Simulation summary

When Rb2ZrBr6 in Fm-3m, No. 225 is calculated with r2SCAN meta-GGA, the formation energy is -2.00 eV atom⁻¹.
When Ta2W2S3Se5 in Cm, No. 8 is calculated with rev-vdW-DF2, the formation energy is -0.82 eV atom⁻¹.
We ran r2SCAN meta-GGA on Pt3Au2 in R-3m, No. 166 and found that its formation energy is 0.03 eV atom⁻¹.
When Cd4SnSe5 in I4/mmm is calculated with r2SCAN meta-GGA, the formation energy is -0.60 eV atom⁻¹.
When NbV2S6 in P-31m, No. 162 is calculated with rVV10, the formation energy is -1.03 eV atom⁻¹.
When As2OSeS in C2/m, No. 12 is calculated with SOGGA (remark: doubtful: it includes the strain energy of another functional's geometry), the formation energy is -0.42 eV atom⁻¹.
When ZrMoGe in Pnma, No. 62 is calculated with DFT (PBEsol), the formation energy is -0.65 eV atom⁻¹.
When Bi3SbS2Te4 in Pm, No. 6 is calculated with PET-OMAD-S+D3(BJ) (machine-learned potential), the formation energy is -0.27 eV atom⁻¹.
When MnCoPt2Ni2 in P2/m is calculated with SevenNet-0 (machine-learned potential), the formation energy is -0.07 eV atom⁻¹.
When BaSrPt in P3m1, No. 156 is calculated with rev-vdW-DF2 (remark: doubtful: it includes the strain energy of another functional's geometry), the formation energy is -0.61 eV atom⁻¹.
We ran r²SCAN+SOC on Zr2Zn3 in Cmcm, No. 63 (remark: doubtful: it includes the strain energy of another functional's geometry) and found that its formation energy is -0.31 eV atom⁻¹.
We ran WC on MgHfTiO5 in Cmc21 (remark: doubtful: it includes the strain energy of another functional's geometry) and found that its formation energy is -3.30 eV atom⁻¹.
We ran DFT (PBEsol) on BaIn in Cmcm and found that its formation energy is -0.48 eV atom⁻¹.
We ran rVV10 on NaLiReI6 in P312, No. 149 (remark: not the ground state) and found that its formation energy is -0.85 eV atom⁻¹.
We ran r2SCAN meta-GGA on thallium gallium disulfide in I222, No. 23 and found that its formation energy is -0.42 eV atom⁻¹.
When Hf6HgPb2 in P-62m, No. 189 is calculated with HSE06 hybrid DFT, the formation energy is -0.10 eV atom⁻¹.
When Ru3Co2Ni in P3m1 is calculated with HSE06 hybrid DFT (remark: doubtful: it includes the strain energy of another functional's geometry), the formation energy is 0.04 eV atom⁻¹.
When RuAsS in P21, No. 4 is calculated with r2SCAN meta-GGA, the formation energy is -0.61 eV atom⁻¹.
We ran r²SCAN+D3(BJ) on Au8Cu in I4/mmm, No. 139 (remark: doubtful: it includes the strain energy of another functional's geometry) and found that its formation energy is 0.00 eV atom⁻¹.
When Co5CuGa4 in P4/mmm, No. 123 is calculated with HSE06 hybrid DFT (remark: doubtful: it includes the strain energy of another functional's geometry), the formation energy is -0.03 eV atom⁻¹.
We ran SCAN+rVV10 on ScZrBi in P4/nmm, No. 129 (remark: doubtful: it includes the strain energy of another functional's geometry) and found that its formation energy is -0.64 eV atom⁻¹.
We ran RPA@r²SCAN on Cs2AlH5 in P4/mmm, No. 123 and found that its formation energy is -0.33 eV atom⁻¹.
When Ba2UCoO6 in Fm-3m, No. 225 is calculated with r2SCAN meta-GGA, the formation energy is -2.90 eV atom⁻¹.
We ran r2SCAN meta-GGA on BaSn2O3 in Pca21 and found that its formation energy is -1.94 eV atom⁻¹.
We ran r²SCAN-L on BaPdAgZn in R3m (remark: doubtful: it includes the strain energy of another functional's geometry) and found that its formation energy is -0.42 eV atom⁻¹.
We ran HSE06 hybrid DFT on ZrPd2Cu in I4/mmm, No. 139 (remark: doubtful: it includes the strain energy of another functional's geometry) and found that its formation energy is -0.74 eV atom⁻¹.
When Sr2CaAu in Pnma, No. 62 is calculated with MS-PBEl (remark: doubtful: it includes the strain energy of another functional's geometry), the formation energy is -0.43 eV atom⁻¹.
When Mo3PtS4Te4 in R3m, No. 160 is calculated with revTPSS (remark: doubtful: it includes the strain energy of another functional's geometry), the formation energy is -0.46 eV atom⁻¹.
When La8Bi2As3PTe2 in C2/m is calculated with r²SCAN+SOC (remark: doubtful: it includes the strain energy of another functional's geometry), the formation energy is -1.74 eV atom⁻¹.
We ran SevenNet-0 (machine-learned potential) on Ru2AuAl3 in P4/mmm, No. 123 and found that its formation energy is -0.66 eV atom⁻¹.
When PbZr3O7 in P21/m is calculated with SevenNet-l3i5+D3(BJ) (machine-learned potential), the formation energy is -2.94 eV atom⁻¹.
We ran DFT (PBEsol) on CdHgOSe in Pca21 and found that its formation energy is -0.53 eV atom⁻¹.